{"formula": "amorphous HfO2 with a surface OH density of 6.7 nm⁻²", "case": "surface Hf atom (bonded to 6 O, and to N of the adsorbate; 1.5 Å below the adsorbate-free surface's top heavy atom) beside reacted Al(NMe2)3 (turned into C6H19AlN3 (with H from the slab, on Hf and O)), at a coverage of 0.84/nm²", "xc": "r2SCAN+rVV10", "remark": "one small patch, and a learned potential made the glass; other products may be lower", "shortest Hf–O bond length [Å]": 2.02, "largest bonded Hf–O distance [Å]": 2.24, "distance from surface Hf to the bonded N atom of the adsorbate [Å]": 2.52}
{"formula": "PdCl2 bulk phase", "sg": "Pnnm", "case": "etch reaction PdCl2(s) + 2 CH3CN(g) → PdCl2(CH3CN)2(g)", "xc": "rev-vdW-DF2//r2SCAN+rVV10", "remark": "only r2SCAN+rVV10 has a lab check's verdict", "energy change of the overall reaction per etched atom [eV]": -0.03}
{"formula": "amorphous indium gallium zinc oxide with an atomic ratio of In:Ga:Zn = 3:2:1", "case": "In atom (bonded to 5 O; 3.30 Å from the defect) at interstitial H (charge -1; as H on metal; nearest metals Zn at 1.7 Å, In at 1.8 Å, In at 2.6 Å, In at 3.3 Å and Ga at 3.7 Å)", "xc": "DFT-r2SCAN", "remark": "such values missed their lab check, which had only other elements; a learned potential made the glass; usually not the lowest form at this charge", "¹¹⁵In C_Q [MHz]": -193, "ηQ": 0.54}
{"formula": "α-cristobalite SiO2(101) with 4.9 single silanols per nm²", "case": "C atom (in a molecule with no bond to the surface; bonded to 3 H and Hf; one of 2 alike) of intact adsorbed HfCp2Me2, coverage 0.61 per nm²", "xc": "r2SCAN ΔSCF on r2SCAN+rVV10 geometries", "remark": "its lab check passed, but had no case like this", "EB(C 1s) (adsorbate-free surface E_vac = 0, calibrated to one experimental line) [eV]": 288.17}
{"formula": "Al(N(CH3)2)(EtCp) adsorbed on Al-terminated NiAl(100)", "xc": "rev-vdW-DF2", "remark": "an adsorbate's ring lies on the surface, and has nearly left its metal", "C-N bond length of the adsorbed species [Å]": 1.48}
{"formula": "P42/nmc-phase HfO2 whose cation sites are 6.25% Ca and whose O sites are 3.12% vacant, the vacancies compensating the dopant", "case": "in-plane lattice fixed to the polar phase's (001) plane at -2% biaxial strain, most stable orientation of this phase, one Hf30Ca2O62 special quasirandom structure", "xc": "DFT-PBEsol", "remark": "not checked against measurements; the tetragonal cell is distorted, and is tetragonal only on average", "largest pseudocubic lattice parameter [Å]": 5.141}
{"formula": "bare (0001)-oriented ruthenium surface", "case": "surface Ru atom (bonded to 9 Ru, and to N of the adsorbate; 0.1 Å above the adsorbate-free surface's top heavy atom; one of 4 alike) beside intact adsorbed W(NtBu)2(NMe2)2, at a coverage of 0.63/nm²", "xc": "PBEsol ΔSCF on r2SCAN+rVV10 geometries", "remark": "its lab check passed, but had no case like this; partly dissociated, with a bond stretched by over 18%; at best metastable, as a reacted form is lower", "Ru 3d5/2 core-level binding energy (CLBE, Fermi-level reference, aligned to one measured peak) [eV]": 279.81, "Ru 3d5/2 core-level shift with respect to the substrate line [eV]": -0.19}
{"formula": "zinc-blende SiC", "case": "Ag-on-Si substitution, μ_tot(q = 0) = 3 μB, μ_tot(q = -1) = 2 μB", "xc": "DFT-HSE06", "remark": "the spin is unsure; such barriers missed their lab check, and real ones can be far lower", "electron capture barrier from Marcus theory (initial charge state 0) [eV]": 0.14, "Eb,p (classical, CC diagram, q = -1 before capture) [eV]": 2.11, "Marcus barrier for hole capture in charge state -1 [eV]": 1.78}